Simulation summary

## Ta [P42/mnm], He interstitial defect, another low site, He next to 4 Ta, 1.88 Å from the nearest ideal Ta site
r²SCAN results
energy quantum of the softest of the three localised helium vibrations with the host held fixed: 42 meV
ħω_2 of He in the frozen host (ω1 ≤ ω2 ≤ ω3): 51 meV
ħω_max of the three He modes (fixed host): 59 meV